{"compound": "InSbTe4(010)", "space_group": "C2/m", "system": "film 8.6 angstroms in thickness", "method": "mBEEF", "work function [eV]": 5.17}
{"compound": "Ca2Ir3RhP4", "space_group": "C222", "system": "sulfur replacing phosphorus (site 1 of 3), 1 out of 12", "method": "GGA-PBEsol", "density of states within about 0.4 eV of the Fermi level [states/eV per atom]": 0.443}